Q: What does DFT-r2SCAN give for Cs2Te4O9 (P1)?
A: The net spin moment is 0.00 μ_B/atom.

Q: What does r2SCAN, from the optical spectrum give for MgHgCd (Pnma)?
A: The plasma frequency of the Drude term is 7.41 eV.

Q: What does r2SCAN+rVV10 give for Bi2ICl (C2/m)?
A: The largest principal effective mass of holes is 1.14 m_e, the separation ΔE between the top valence band and the next lower band at the hole band edge is 0.41 eV, the smallest splitting between the lowest and next conduction bands near the conduction band minimum is 0.24 eV, the smallest energy separation to the next band among states near the valence band maximum is 0.31 eV and the mean effective mass m* of the heavier charge carrier is 0.41 m_e.

Q: What does r2SCAN+rVV10 give for RbFeSe2 (P4_2/mmc)?
A: The density is 4.65 g/cm³ and the cohesive energy (E_coh) is 3.64 eV per atom.

Task: estimate the DFT-r2SCAN result for NaSrZn2H2 (R3m).
Answer: formation energy -0.24 eV per atom

Q: What does r2SCAN+D4 give for BiCdO2I (Cmcm)?
A: The average electron effective mass is 0.53 m_e.

Task: estimate the a learned potential, on a structure that the potential relaxed and DFT didn't result for CsRuPt3P2 (P4/nmm).
Answer: V_MLIP (MLIP-relaxed geometry, not DFT-relaxed) 19.86 A^3/atom, energy of formation ΔEf from a machine-learned interatomic potential at the geometry optimized with that potential rather than DFT -0.446 eV per atom and ML-potential decomposition energy (negative if stable, structure relaxed by the potential and not by DFT) 9 meV atom⁻¹

Q: What does DFT-r2SCAN give for Cr2S3 (C2/m)?
A: The net spin moment is 0.00 μ_B/atom.